Simulation summary

formula  case  functional  remark  H − H(separated reactants) at 298 K [kJ/mol]
reactant complex of the gas-phase reaction Si(CH3)2(N(CH3)2)2 + SiH3NHSiH3 → Si(CH3)2(N(CH3)2)(N(SiH3)2) + HN(CH3)2  singlet; second reactant: a molecular model of an imide bridge; surface modeled: silicon nitride  ωB97M-V//ωB97X-D3(BJ)  not checked against measurements  -29.7
precursor complex for gas-phase conversion of HfCl₄ and SiH₃OH into Hf(OSiH₃)Cl₃ and HCl  singlet; second reactant: a molecular model of a lone silanol, in its smallest model; surface modeled: silica  PBE0-D3(BJ)//ωB97X-D3(BJ)  not checked against measurements  -63.4
reactant complex of the gas-phase abstraction Pt(CH3)2(cod) + CH3 → Pt(CH2)(CH3)(cod) + CH4  doublet; cod: 1,5-cyclooctadiene  PW6B95-D3(BJ)//ωB97X-D3(BJ)  not checked against measurements  -28.3
reactant complex of the gas-phase abstraction Mo(N(CH3)2)4 + OH → Mo(CH3NCH2)(N(CH3)2)3 + H2O  spin-1/2 state  ωB97M-V//ωB97X-D3(BJ)  not checked against measurements  -273.9
reactant complex of the gas-phase abstraction Ru(EtCp)2 + H → Ru(cyclo[C(CH2CH2)CHCHCHCH])(EtCp) + H2  spin-1/2 state  ωB97M-V//ωB97X-D3(BJ)  not checked against measurements  0.3
intermediate of the gas-phase reaction MoOF4 + HOSiH2OSiH2OH → MoO(OSiH2OSiH2OH)F3 + HF  singlet, whose only reacting bonds are the old H-O and the new H-F, off the path; path: proton relay through the neighboring OH; second reactant: a molecular model of a pair of neighbouring silanols; surface modeled: silica  ωB97M-V//ωB97X-D3(BJ)  not checked against measurements  -84.6
pre-reaction complex in the gas-phase reaction of Al(CH₃)₃ with cyclo[OSiH₂OSiH₂] to give Al(OSiH₂OSiH₂CH₃)(CH₃)₂  singlet; second reactant: a molecular model of a siloxane ring of two Si; surface modeled: silica  PW6B95-D3(BJ)//ωB97X-D3(BJ)  not checked against measurements  -79.3
pre-abstraction complex for SiH₄ + O → SiH₃ + OH (gas phase)  2S+1 = 3  r2SCAN-D4//ωB97X-D3(BJ)  not checked against measurements  -2.0
gas-phase ScBr₃···SiH₂Cl₂ adduct formed prior to ligand exchange to ScBr₂Cl and SiH₂BrCl  2S+1 = 1  PBE0-D3(BJ)//ωB97X-D3(BJ)  not checked against measurements  -69.1
pre-reaction complex of the gas-phase protolysis InCl₃ + HCOOH → In(HCOO)Cl₂ + HCl  2S+1 = 1  ωB97M-V//ωB97X-D3(BJ)  not checked against measurements  -98.3
product complex of the gas-phase protolysis Ir(acac)(CO)2 + HCl → IrCl(CO)2 + Hacac  singlet; Hacac: acetylacetone (enol), acac: acetylacetonate  ωB97M-V//ωB97X-D3(BJ)  not checked against measurements  -42.6
the product complex of the gas-phase reaction HfCpCl3 + Si(CH3)(OSiH3)3 → Hf(CH3)Cl3 + Si(OSiH3)3(cyclo[CHCHCHCHCH])  singlet; second reactant: a molecular model of a methyl; surface modeled: a low-k organosilicate  r2SCAN-D4//ωB97X-D3(BJ)  not checked against measurements  136.4
the reactant complex of the gas-phase oxidative addition Mo(C6H6)(CO)2 + NH3 → MoH(C6H6)(NH2)(CO)2  singlet  ωB97M-V//ωB97X-D3(BJ)  not checked against measurements  -116.7
gas-phase complex formed between HfCl₄ and Si(OH)₂(OSiH₃)₂ before they react to yield Hf(OSi(OH)(OSiH₃)₂)Cl₃ and HCl  singlet; second reactant: a molecular model of a geminal silanol; surface modeled: silica  PBE0-D3(BJ)//ωB97X-D3(BJ)  not checked against measurements  -78.9
the reactant complex of the gas-phase reaction MoOF4 + SiH(OSiH3)3 → MoH(O)F3 + SiF(OSiH3)3  singlet; second reactant: a molecular model of a hydride; surface modeled: silica  PW6B95-D3(BJ)//ωB97X-D3(BJ)  not checked against measurements  -59.8
product complex for the gas-phase abstraction reaction RuCl₄ + SiCl₃ → RuCl₃ + SiCl₄  spin-1/2 state  ωB97M-V//ωB97X-D3(BJ)  not checked against measurements; a ground state's spin is unsure  -232.2
reactant complex of the gas-phase abstraction CuCl + CH3 → Cu + CH3Cl  spin-1/2 state  r2SCAN-D4//ωB97X-D3(BJ)  not checked against measurements  -147.9
the reactant complex of the gas-phase oxidative addition RhCl(PF3) + HI → RhHClI(PF3)  triplet  PBE0-D3(BJ)//ωB97X-D3(BJ)  not checked against measurements  -54.4
the reactant complex of the gas-phase oxidative addition Pt(CH3)2 + CH3OH → PtH(CH3O)(CH3)2  singlet  PBE0-D3(BJ)//ωB97X-D3(BJ)  not checked against measurements  -55.2
pre-reaction complex of the gas-phase oxidative addition Co(CO)₃ + N₂H₄ → Co(NH₂)₂(CO)₃  spin-1/2 state  ωB97M-V//ωB97X-D3(BJ)  not checked against measurements  -67.3
intermediate of the gas-phase addition Ta((CH3)3CN)(N(CH3)2)3 + BH3 → TaH(BH2NC(CH3)3)(N(CH3)2)3  singlet, both breaking and forming bonds present  ωB97M-V//ωB97X-D3(BJ)  not checked against measurements  -171.5
pre-reaction complex of the gas-phase protolysis SnCl₄ + N₂H₄ → Sn(NH₂NH)Cl₃ + HCl  2S+1 = 1  PBE0-D3(BJ)//ωB97X-D3(BJ)  not checked against measurements  -76.5
the product complex of the gas-phase abstraction NbF5 + CH3 → NbF4 + CH3F  doublet  PBE0-D3(BJ)//ωB97X-D3(BJ)  not checked against measurements  15.3
the reactant complex of the gas-phase oxygen transfer MoOCl3 + CO → MoCl3 + CO2  doublet  PBE0-D3(BJ)//ωB97X-D3(BJ)  not checked against measurements  -52.4
product complex for the gas-phase protonolysis reaction SiH₃N(CH₃)₂ + HCOOH → SiH₃OCHO + HN(CH₃)₂  2S+1 = 1  PW6B95-D3(BJ)//ωB97X-D3(BJ)  not checked against measurements  -74.2
post-reaction complex for the gas-phase ligand metathesis TiBr₄ + AlI₃ → TiBr₃I + AlBrI₂  2S+1 = 1  PBE0-D3(BJ)//ωB97X-D3(BJ)  not checked against measurements  -52.7
reactant complex of the gas-phase oxidative addition Ru(PhEt) + H2O → RuH(PhEt)(OH)  triplet; PhEt: ethylbenzene  ωB97M-V//ωB97X-D3(BJ) (ωB97X-V for some structures)  not checked against measurements  -47.7
the reactant complex of the gas-phase reaction RuCp2 + Si(OH)4 → Ru(OSi(OH)3)Cp + CpH  singlet; second reactant: a molecular model of a silanol, in a model with no Si-H; surface modeled: silica  PBE0-D3(BJ)//ωB97X-D3(BJ)  not checked against measurements  -34.6
reactant complex of the gas-phase abstraction Al(CH3CH(CH3)O)(CH3)2 + OH → Al(CH3C(CH3)O)(CH3)2 + H2O  spin-1/2 state  PW6B95-D3(BJ)//ωB97X-D3(BJ)  not checked against measurements  -217.3
intermediate in the gas-phase ligand metathesis SiBr₄ + AlH(CH₃)₂ → SiHBr₃ + Al(CH₃)₂Br  singlet, both breaking and forming bonds present  r2SCAN-D4//ωB97X-D3(BJ)  not checked against measurements  -20.2
post-reaction complex for the gas-phase ligand metathesis GeH₄ + AlCl₃ → GeH₃Cl + AlHCl₂  2S+1 = 1  r2SCAN-D4//ωB97X-D3(BJ)  not checked against measurements  30.5
the reactant complex of the gas-phase oxygen transfer RhCl(PF3) + N2O → RhOCl(PF3) + N2  triplet  ωB97M-V//ωB97X-D3(BJ)  not checked against measurements  -25.1